Q: What does PBEsol on r2SCAN+rVV10 geometries give for a shorted capacitor of polar (Pca21) Hf0.5Zr0.5O2 (111) between Ru(0001) electrodes (10 cation planes thick, ordered alloy, hcp Ru strained to fit the film, abrupt single-domain model, polarization counted from cubic fluorite) (remark: the same calculation in r2SCAN+rVV10 missed its lab check; includes any change in the interface's bonding)?
A: The change in the electron barrier on polarization switching (pointing away from the electrode minus toward it) is -0.20 eV.

Q: What does PBEsol on r2SCAN+rVV10 geometries give for a shorted capacitor of tetragonal (P4mm) KNbO3 (001) between VN(001) electrodes (17 cation planes thick, ending in NbO2, rock-salt VN strained to fit the film, abrupt single-domain model) (remark: the same calculation in r2SCAN+rVV10 missed its lab check; sensitive to the k-mesh; carriers spilled into the film in r2SCAN+rVV10, so barriers and fields reflect a pinned band edge, not the interface; includes any change in the interface's bonding)?
A: The change in the electron barrier on polarization switching (pointing away from the electrode minus toward it) is 0.03 eV.

Q: What does PBEsol with a finer k-mesh on r2SCAN+rVV10 geometries give for a shorted ZrO<sub>2</sub>-based FeCAP (Pca21 phase, (111) orientation) with Ni(111) electrodes (6 cation layers, mismatch taken up by straining the fcc Ni, abrupt interfaces, no domain walls, P = 0 taken at cubic fluorite) (remark: the same calculation in r2SCAN+rVV10 missed its lab check; includes any change in the interface's bonding)?
A: The change in the electron barrier on polarization switching (pointing away from the electrode minus toward it) is -0.05 eV.

Task: estimate the spin-polarized r2SCAN+rVV10 on geometries relaxed without spin result for a shorted capacitor of polar (Pca21) ZrO2 (001) between N-ended VN(111) electrodes (8 cation planes thick, rock-salt VN strained to fit the film, abrupt single-domain model, polarization counted from cubic fluorite) (remark: the same calculation in r2SCAN+rVV10 missed its lab check; the electrode is strained by up to 5.0%; an electrode reconstructed; includes any change in the interface's bonding).
Answer: change in the electron barrier on polarization switching (pointing away from the electrode minus toward it) -0.51 eV

Task: estimate the RPBE on r2SCAN+rVV10 geometries result for tetragonal (P4mm) KNbO<sub>3</sub>(001) sandwiched between RuO<sub>2</sub>-terminated SrRuO<sub>3</sub>(001) electrodes under short-circuit conditions (17 cation-containing layers, KO facing the electrodes, cubic SrRuO<sub>3</sub> perovskite strained into registry with the film, atomically abrupt, monodomain) (remark: the same calculation in r2SCAN+rVV10 missed its lab check; sensitive to spin; a band edge may be pinned at the Fermi level; includes any change in the interface's bonding).
Answer: change in the electron barrier on polarization switching (pointing away from the electrode minus toward it) 0.83 eV

Q: What does LDA on r2SCAN+rVV10 geometries give for tetragonal (P4mm) PbTiO<sub>3</sub>(001) sandwiched between SrO-terminated SrVO<sub>3</sub>(001) electrodes under short-circuit conditions (17 cation-containing layers, TiO<sub>2</sub> facing the electrodes, cubic SrVO<sub>3</sub> perovskite strained into registry with the film, atomically abrupt, monodomain) (remark: the same calculation in r2SCAN+rVV10 missed its lab check; sensitive to spin; carriers spilled into the film in r2SCAN+rVV10, so barriers and fields reflect a pinned band edge, not the interface; includes any change in the interface's bonding)?
A: The change in the electron barrier on polarization switching (pointing away from the electrode minus toward it) is 1.15 eV.

Task: estimate the LDA on r2SCAN+rVV10 geometries result for the Cr(001)/P4mm-BaTiO<sub>3</sub>(001)/Cr(001) junction in short circuit (17 cation planes with TiO<sub>2</sub> outermost, Cr in the bcc structure strained to the film's in-plane cell, sharp-interface monodomain model) (remark: the same calculation in r2SCAN+rVV10 missed its lab check; sensitive to spin; carriers spilled into the film in r2SCAN+rVV10, so barriers and fields reflect a pinned band edge, not the interface; includes any change in the interface's bonding).
Answer: change in the electron barrier on polarization switching (pointing away from the electrode minus toward it) 0.57 eV

Q: What does RPBE on r2SCAN+rVV10 geometries give for a wurtzite-phase Al<sub>0.67</sub>Sc<sub>0.33</sub>N(0001) layer between two platinum (111) contacts held at the same potential (8 cation planes thick, ordered alloy with zigzag chains of the rarer cation, fcc Pt strained to fit the film, abrupt single-domain model, with Si in place of all the outermost cations at its top interface, at the top electrode) (remark: the same calculation in r2SCAN+rVV10 missed its lab check; an electrode reconstructed; includes any change in the interface's bonding)?
A: The change in the electron barrier on polarization switching (pointing away from the electrode minus toward it) is -0.64 eV.

Task: estimate the LDA on r2SCAN+rVV10 geometries result for FE PbTiO<sub>3</sub> (tetragonal, P4mm, (001) orientation) contacted on both sides by TiN(001) electrodes shorted together (17 cation planes thick, ending in TiO2, rock-salt TiN strained to fit the film, abrupt single-domain model) (remark: the same calculation in r2SCAN+rVV10 missed its lab check; the electrode is strained by up to 8.1%; sensitive to the k-mesh; carriers spilled into the film in r2SCAN+rVV10, so barriers and fields reflect a pinned band edge, not the interface; includes any change in the interface's bonding).
Answer: change in the electron barrier on polarization switching (pointing away from the electrode minus toward it) 0.44 eV

Q: What does LDA on r2SCAN+rVV10 geometries give for the Fe(001)/P4mm-BaTiO<sub>3</sub>(001)/Fe(001) junction in short circuit (17 cation planes with BaO outermost, Fe in the bcc structure strained to the film's in-plane cell, sharp-interface monodomain model) (remark: the same calculation in r2SCAN+rVV10 missed its lab check; sensitive to the k-mesh; carriers spilled into the film in r2SCAN+rVV10, so barriers and fields reflect a pinned band edge, not the interface; includes any change in the interface's bonding)?
A: The change in the electron barrier on polarization switching (pointing away from the electrode minus toward it) is 0.01 eV.

Task: estimate the r2SCAN+rVV10 result for a short-circuited MoN(0001)/GaN(0001)/MoN(0001) capacitor with a wurtzite film and N-terminated electrodes (ferroelectric: 8 cation layers, single domain, electrodes: NiAs-type MoN strained to the ferroelectric, interfaces: abrupt) (remark: this method missed its lab check; an electrode reconstructed; carriers spilled into the film in r2SCAN+rVV10, so barriers and fields reflect a pinned band edge, not the interface; includes any change in the interface's bonding).
Answer: change in the electron barrier on polarization switching (pointing away from the electrode minus toward it) -2.38 eV, change in the electron barrier on polarization switching (pointing away from the electrode minus toward it, scaled to a thick film) -2.18 eV and effective screening length -0.072 Å

Task: estimate the RPBE on r2SCAN+rVV10 geometries result for a wurtzite-phase GaN(0001) layer between two iridium (111) contacts held at the same potential (thickness = 8 cation planes, misfit strain applied to the fcc Ir electrodes, abrupt interfaces and a single domain assumed) (remark: the same calculation in r2SCAN+rVV10 missed its lab check; includes any change in the interface's bonding).
Answer: change in the electron barrier on polarization switching (pointing away from the electrode minus toward it) -0.54 eV

Task: estimate the r2SCAN+rVV10 result for a shorted capacitor of polar (Pca21) Hf0.5Zr0.5O2 (001) between Mo(110) electrodes (8 cation planes thick, ordered alloy, bcc Mo strained to fit the film, abrupt single-domain model, polarization counted from cubic fluorite, with 1/6 O added for each outermost cation at its top interface, at the top electrode) (remark: this method missed its lab check; includes any change in the interface's bonding).
Answer: change in the electron barrier on polarization switching (pointing away from the electrode minus toward it) -0.08 eV, change in the electron barrier on polarization switching (pointing away from the electrode minus toward it, scaled to a thick film) -0.08 eV and effective screening length -0.006 Å

Q: What does spin-polarized r2SCAN+rVV10 on geometries relaxed without spin give for FE PbTiO<sub>3</sub> (tetragonal, P4mm, (001) orientation) between the Ir-terminated faces of two IrAl(001) electrodes shorted together (16 cation planes thick, ending in TiO2 below and PbO above, CsCl-type IrAl strained to fit the film, abrupt single-domain model, at the bottom electrode) (remark: the same calculation in r2SCAN+rVV10 missed its lab check; the electrode is strained by up to 8.3%; carriers spilled into the film in r2SCAN+rVV10, so barriers and fields reflect a pinned band edge, not the interface; includes any change in the interface's bonding)?
A: The change in the electron barrier on polarization switching (pointing away from the electrode minus toward it) is 1.03 eV.

Task: estimate the PBEsol on r2SCAN+rVV10 geometries result for a capacitor at V = 0 (film: wurtzite AlN (0001), both electrodes: TiN (111) with Ti termination) (sharp-interface monodomain model, 8 cation planes, TiN (NaCl prototype, Fm-3m) strained to the film's in-plane cell) (remark: the same calculation in r2SCAN+rVV10 missed its lab check; sensitive to spin; includes any change in the interface's bonding).
Answer: change in the electron barrier on polarization switching (pointing away from the electrode minus toward it) -0.28 eV

Q: What does TASK on r2SCAN+rVV10 geometries give for a shorted capacitor of polar (Pca21) ZrO2 (111) between W-ended WN(0001) electrodes (6 cation planes thick, NiAs-type WN strained to fit the film, abrupt single-domain model, polarization counted from cubic fluorite) (remark: the same calculation in r2SCAN+rVV10 missed its lab check; includes any change in the interface's bonding)?
A: The change in the electron barrier on polarization switching (pointing away from the electrode minus toward it) is -0.66 eV.

Task: estimate the RPBE on r2SCAN+rVV10 geometries result for tetragonal (P4mm) KNbO<sub>3</sub>(001) sandwiched between SrO-terminated SrIrO<sub>3</sub>(001) electrodes under short-circuit conditions (17 cation-containing layers, NbO<sub>2</sub> facing the electrodes, cubic SrIrO<sub>3</sub> perovskite strained into registry with the film, atomically abrupt, monodomain) (remark: the same calculation in r2SCAN+rVV10 missed its lab check; sensitive to the k-mesh; carriers spilled into the film in r2SCAN+rVV10, so barriers and fields reflect a pinned band edge, not the interface; includes any change in the interface's bonding).
Answer: change in the electron barrier on polarization switching (pointing away from the electrode minus toward it) 0.49 eV

Task: estimate the spin-polarized r2SCAN+rVV10 on geometries relaxed without spin result for a shorted capacitor of wurtzite Al0.67Sc0.33N (0001) between W-ended WN(0001) electrodes (8 cation planes thick, ordered alloy with zigzag chains of the rarer cation, NiAs-type WN strained to fit the film, abrupt single-domain model) (remark: the same calculation in r2SCAN+rVV10 missed its lab check; includes any change in the interface's bonding).
Answer: change in the electron barrier on polarization switching (pointing away from the electrode minus toward it) -0.95 eV

Task: estimate the r2SCAN+rVV10 result for the TiB<sub>2</sub>/o-Hf<sub>0.5</sub>Zr<sub>0.5</sub>O<sub>2</sub>/TiB<sub>2</sub> stack in short circuit ((001)-oriented Pca2_1 film, Ti-terminated (0001) electrodes) (8-cation-layer film, cation-ordered, TiB<sub>2</sub> electrodes (AlB<sub>2</sub> structure) strained to the film's lattice, monodomain, sharp interfaces, polarization referenced to the cubic fluorite phase) (remark: this method missed its lab check; a band edge is near the Fermi level in r2SCAN+rVV10, so carriers may spill into the film; includes any change in the interface's bonding).
Answer: change in the electron barrier on polarization switching (pointing away from the electrode minus toward it) 0.60 eV, change in the electron barrier on polarization switching (pointing away from the electrode minus toward it, scaled to a thick film) 0.70 eV and effective screening length 0.057 Å

Task: estimate the TASK on r2SCAN+rVV10 geometries result for a ferroelectric Pca2_1 Hf<sub>0.5</sub>Zr<sub>0.5</sub>O<sub>2</sub>(001) film sandwiched between W(110) electrodes under short-circuit conditions (8 cation planes thick, ordered alloy, bcc W strained to fit the film, abrupt single-domain model, polarization counted from cubic fluorite, with 1/2 N added for each outermost cation at its top interface, at the bottom electrode) (remark: the same calculation in r2SCAN+rVV10 missed its lab check; includes any change in the interface's bonding).
Answer: change in the electron barrier on polarization switching (pointing away from the electrode minus toward it) -0.35 eV

Task: estimate the r2SCAN+rVV10 result for FE KNbO<sub>3</sub> (tetragonal, P4mm, (001) orientation) between the Ir-terminated faces of two IrAl(001) electrodes shorted together (ferroelectric thickness 17 cation layers, KO terminal planes, CsCl-structure IrAl contacts strained to match the film, ideally abrupt interfaces, one domain) (remark: this method missed its lab check; the electrode is strained by up to 6.1%; sensitive to the k-mesh; carriers spilled into the film in r2SCAN+rVV10, so barriers and fields reflect a pinned band edge, not the interface; includes any change in the interface's bonding).
Answer: change in the electron barrier on polarization switching (pointing away from the electrode minus toward it) 0.80 eV, change in the electron barrier on polarization switching (pointing away from the electrode minus toward it, scaled to a thick film) 1.14 eV and effective screening length 0.133 Å

Q: What does LDA on r2SCAN+rVV10 geometries give for a short-circuited MoN(0001)/Ga<sub>0.67</sub>Sc<sub>0.33</sub>N(0001)/MoN(0001) capacitor with a wurtzite film and Mo-terminated electrodes (8 cation planes thick, ordered alloy with zigzag chains of the rarer cation, NiAs-type MoN strained to fit the film, single domain) (remark: the same calculation in r2SCAN+rVV10 missed its lab check; an interface reacted; includes any change in the interface's bonding)?
A: The change in the electron barrier on polarization switching (pointing away from the electrode minus toward it) is 0.01 eV.

Task: estimate the LDA on r2SCAN+rVV10 geometries result for a shorted capacitor of wurtzite Al0.67Sc0.33N (0001) on Pt(111) and under Al(111) (8 cation planes thick, ordered alloy with zigzag chains of the rarer cation, fcc Pt and fcc Al strained to fit the film, abrupt single-domain model, at the top electrode) (remark: the same calculation in r2SCAN+rVV10 missed its lab check; an electrode reconstructed; includes any change in the interface's bonding).
Answer: change in the electron barrier on polarization switching (pointing away from the electrode minus toward it) 0.11 eV

Task: estimate the r2SCAN+rVV10 result for tetragonal (P4mm) BaTiO<sub>3</sub>(001) sandwiched between SrO-terminated SrRuO<sub>3</sub>(001) electrodes under short-circuit conditions (17 cation planes thick, ending in TiO2, cubic perovskite SrRuO3 strained to fit the film, abrupt single-domain model, with Hf in place of all the outermost cations at its top interface, at the top electrode) (remark: this method missed its lab check; includes any change in the interface's bonding).
Answer: change in the electron barrier on polarization switching (pointing away from the electrode minus toward it) 0.59 eV, change in the electron barrier on polarization switching (pointing away from the electrode minus toward it, scaled to a thick film) 0.89 eV and effective screening length 0.115 Å

Task: estimate the TASK on r2SCAN+rVV10 geometries result for a shorted ZrO<sub>2</sub>-based FeCAP (Pca21 phase, (111) orientation) with Rh(111) electrodes (6 cation layers, mismatch taken up by straining the fcc Rh, abrupt interfaces, no domain walls, P = 0 taken at cubic fluorite) (remark: the same calculation in r2SCAN+rVV10 missed its lab check; includes any change in the interface's bonding).
Answer: change in the electron barrier on polarization switching (pointing away from the electrode minus toward it) -0.13 eV

Q: What does RPBE on r2SCAN+rVV10 geometries give for a capacitor at V = 0 (film: wurtzite GaN (0001), both electrodes: IrO<sub>2</sub> (101) with O termination) (single-domain film, 8 cation layers, strained rutile IrO<sub>2</sub> contacts lattice-matched to the film) (remark: the same calculation in r2SCAN+rVV10 missed its lab check; the electrode is strained by up to 5.6%; an interface reacted; includes any change in the interface's bonding)?
A: The change in the electron barrier on polarization switching (pointing away from the electrode minus toward it) is -0.61 eV.

Task: estimate the PBEsol with a finer k-mesh on r2SCAN+rVV10 geometries result for a short-circuited metal-insulator-metal stack of hexagonal wurtzite AlN(0001) with VO<sub>2</sub>-terminated SrVO<sub>3</sub>(001) on both sides (8-cation-layer film, SrVO<sub>3</sub> (cubic perovskite) strained to the film lattice, abrupt monodomain model) (remark: the same calculation in r2SCAN+rVV10 missed its lab check; an electrode reconstructed; sensitive to spin; includes any change in the interface's bonding).
Answer: change in the electron barrier on polarization switching (pointing away from the electrode minus toward it) 1.52 eV

Q: What does TASK on r2SCAN+rVV10 geometries give for the WN/o-Hf<sub>0.5</sub>Zr<sub>0.5</sub>O<sub>2</sub>/WN stack in short circuit ((111)-oriented Pca2_1 film, W-terminated (0001) electrodes) (6-cation-layer film, cation-ordered, WN electrodes (NiAs structure) strained to the film's lattice, monodomain, sharp interfaces, polarization referenced to the cubic fluorite phase) (remark: the same calculation in r2SCAN+rVV10 missed its lab check; includes any change in the interface's bonding)?
A: The change in the electron barrier on polarization switching (pointing away from the electrode minus toward it) is -0.67 eV.

Task: estimate the RPBE on r2SCAN+rVV10 geometries result for tetragonal (P4mm) PbTiO<sub>3</sub>(001) sandwiched between SrO-terminated SrRuO<sub>3</sub>(001) electrodes under short-circuit conditions (TiO<sub>2</sub>-terminated film of 17 cation planes under -2% biaxial strain, cubic perovskite SrRuO<sub>3</sub> electrodes coherently strained to the film, sharp interfaces, monodomain) (remark: the same calculation in r2SCAN+rVV10 missed its lab check; sensitive to spin; carriers spilled into the film in r2SCAN+rVV10, so barriers and fields reflect a pinned band edge, not the interface; includes any change in the interface's bonding).
Answer: change in the electron barrier on polarization switching (pointing away from the electrode minus toward it) 1.99 eV

Task: estimate the r2SCAN+rVV10 result for the TiN/o-Hf<sub>0.5</sub>Zr<sub>0.5</sub>O<sub>2</sub>/TiN stack in short circuit ((001)-oriented Pca2_1 film, Ti-terminated (111) electrodes) (8 cation planes thick, ordered alloy, rock-salt TiN strained to fit the film, abrupt single-domain model, polarization counted from cubic fluorite, with 1 O removed for each outermost cation at its top interface, at the bottom electrode) (remark: this method missed its lab check; a band edge is near the Fermi level in r2SCAN+rVV10, so carriers may spill into the film; includes any change in the interface's bonding).
Answer: change in the electron barrier on polarization switching (pointing away from the electrode minus toward it) 0.31 eV, change in the electron barrier on polarization switching (pointing away from the electrode minus toward it, scaled to a thick film) 0.37 eV and effective screening length 0.030 Å

Task: estimate the TASK on r2SCAN+rVV10 geometries result for the Pd(001)/P4mm-PbTiO<sub>3</sub>(001)/Pd(001) junction in short circuit (16 cation planes thick, ending in TiO2 below and PbO above, fcc Pd strained to fit the film, abrupt single-domain model, at the bottom electrode) (remark: the same calculation in r2SCAN+rVV10 missed its lab check; carriers spilled into the film in r2SCAN+rVV10, so barriers and fields reflect a pinned band edge, not the interface; includes any change in the interface's bonding).
Answer: change in the electron barrier on polarization switching (pointing away from the electrode minus toward it) 1.34 eV

Task: estimate the LDA on r2SCAN+rVV10 geometries result for tetragonal (P4mm) KNbO<sub>3</sub>(001) sandwiched between SrO-terminated SrVO<sub>3</sub>(001) electrodes under short-circuit conditions (17 cation-containing layers, NbO<sub>2</sub> facing the electrodes, cubic SrVO<sub>3</sub> perovskite strained into registry with the film, atomically abrupt, monodomain) (remark: the same calculation in r2SCAN+rVV10 missed its lab check; sensitive to the k-mesh; carriers spilled into the film in r2SCAN+rVV10, so barriers and fields reflect a pinned band edge, not the interface; includes any change in the interface's bonding).
Answer: change in the electron barrier on polarization switching (pointing away from the electrode minus toward it) 0.12 eV